PTi (space group P63/mmc) by DFT-r2SCAN → energy of formation -1.31 eV per atom [measured: formation enthalpy = -283 kJ/mol (hexagonal, 298 K)]
ZnGeN2 (space group I-42d), temperature: 300, grain: 20 by DFT-HSE06 → lattice thermal conductivity in its best direction at 300 K by the Boltzmann equation in HSE06 70.49 W/(m K), mean lattice thermal conductivity with one isotope of each element at 300 K by the Boltzmann equation in HSE06 71.64 W/(m K), share of the heat-carrying phonons' scattering that is by four-phonon collisions at 300 K by the Boltzmann equation in HSE06 3.4 %, free path beyond which half of the heat is carried at 300 K by the Boltzmann equation in HSE06 310.0 nm, lattice thermal conductivity along a at 300 K by the Boltzmann equation in HSE06 62.82 W/(m K), lattice thermal conductivity along b at 300 K by the Boltzmann equation in HSE06 62.82 W/(m K)
Zr2OsIrSb2 (space group P-4m2), (001) surface by DFT-r2SCAN → surface energy 1.65 J/m²
AlLaO6Te (space group P6322) by a learned potential, Reuss's bound at 300 K, on a structure that the potential relaxed and DFT didn't → Reuss bulk modulus at 300 K by a learned potential 149.3 GPa
Ag2CdGeSe4 (space group I-4) by DFT-r2SCAN → density 5.62 g/cm³, energy above competing phases -1 meV/atom, cohesive energy 2.98 eV/atom
Al2B2GeO12SnSr2 (space group P-3), temperature: 300 by Boltzmann equation in PET-MAD, on a structure that the potential relaxed and DFT didn't → share of the lattice thermal conductivity that is tunnelling between modes at 300 K by the Boltzmann equation in a learned potential 9.36 %, share of the heat-carrying phonons' scattering that is by four-phonon collisions at 300 K by the Boltzmann equation in a learned potential 7.7 %, free path beyond which half of the heat is carried at 300 K by the Boltzmann equation in a learned potential 12.2 nm, lattice thermal conductivity along a at 300 K by the Boltzmann equation in a learned potential 5.47 W/(m K), lattice thermal conductivity along b at 300 K by the Boltzmann equation in a learned potential 5.47 W/(m K), lattice thermal conductivity along c at 300 K by the Boltzmann equation in a learned potential 2.50 W/(m K)
Ag3P6Si3Sn2(2 1 1) slab (space group I-43m) by r²SCAN+rVV10 (remark: may be polar) → surface energy 1.08 J/m²
AlI3La2 (space group P-3m1) by DFT-PBEsol → net moment 0.00 μB per atom
CsHgP (space group Cmcm) by r²SCAN+rVV10 → net moment 0.00 μB per atom
MgRh2S4 (space group Fd-3m), temperature: 300 by DFT-HSE06 → lattice thermal conductivity along c at 300 K by the Boltzmann equation in HSE06 31.12 W/(m K)
Sc2TcAg (space group Fm-3m) by DFT-r2SCAN → shear modulus 47 GPa, Young's modulus 125 GPa
Be24Mg6S5Se25 (space group Pm) by r²SCAN+rVV10 → energy of formation -1.07 eV per atom
NbO4SrTa (space group Pmc21) by DFT-r2SCAN → density 7.52 g/cm³, energy above competing phases 77 meV/atom, cohesive energy 6.77 eV/atom
BaGaNO (space group Pbca) by DFT-r2SCAN → volume 16.0 Å³ per atom
CsScP2Se6 (space group P213) by r²SCAN+rVV10 → energy of formation -0.81 eV per atom
Nb3As2Te2 (space group R3m) by optB86b-vdW → density 7.63 g/cm³, energy above competing phases 41 meV/atom, states at Fermi level 0.53 per eV per atom